Simulation summary

Within DFT (r2SCAN), orthorhombic MgZnO₂ (Pmc2₁) doped with W at 3.12% of the Mg sites, i.e. 6.6×10²⁰ W per cm³ (ordered alloy, periodic array of neutral dopants, at the undoped r2SCAN lattice, site symmetry m, no spin-orbit coupling) (remark: not checked against measurements; another form is close in energy, and other methods may prefer it; one dopant per cell can't show mixed charge states) is found to have a no. of mobile electrons per dopant atom of 1.

BAs (F-43m) with Se on 6.25% of the As sites (2.3×10²¹ cm⁻³) (periodic array of neutral dopants, at the undoped r2SCAN lattice, no spin-orbit coupling) was studied in HSE06 on r2SCAN geometries (remark: not checked against measurements), where its no. of mobile electrons per dopant atom equals 1 and its calculated band gap of the pristine host equals 1.820 eV.

InN:Sn (P63mc, [Sn] = 2.0×10²¹ cm⁻³, 6.25% of In sites) (periodic array of neutral dopants, at the undoped r2SCAN lattice, no spin-orbit coupling) was studied in DFT (r2SCAN) (remark: not checked against measurements), where its no. of mobile electrons per dopant atom equals 1.

heavily Cl-doped γ-InSe (R3m), [Cl] = 1.1×10²¹ cm⁻³ (6.25% of Se sites) (bulk layered crystal, periodic array of neutral dopants, site beside 3 In (in its layer's upper half, along z), at the undoped r2SCAN+rVV10 lattice, no spin-orbit coupling) was studied in HSE06 on r2SCAN+rVV10 geometries (remark: not checked against measurements; one dopant per cell can't show mixed charge states), where its no. of mobile electrons per dopant atom equals 1.

α-Ga₂O₃:Si (R-3c) with Si_Ga on 6.25% of Ga sites, 2.6×10²¹ cm⁻³ (periodic array of neutral dopants, at the undoped r2SCAN lattice, no spin-orbit coupling) was studied in LAK on r2SCAN geometries (remark: not checked against measurements), where its no. of mobile electrons per dopant atom equals 1.

Zn2SnO4 (P4122) with Al on 6.25% of the Zn sites (1.5×10²¹ cm⁻³) (periodic array of neutral dopants, site beside 6 O, at the undoped r2SCAN lattice, site symmetry 2, no spin-orbit coupling) was studied in TASK on r2SCAN geometries (remark: not checked against measurements), where its no. of mobile electrons per dopant atom equals 1.

Within TASK on r2SCAN geometries, α-Ga2O3 (R-3c) with Sn on 6.25% of the Ga sites (2.6×10²¹ cm⁻³) (periodic array of neutral dopants, at the undoped r2SCAN lattice, no spin-orbit coupling) (remark: not checked against measurements) is found to have a no. of mobile electrons per dopant atom of 1.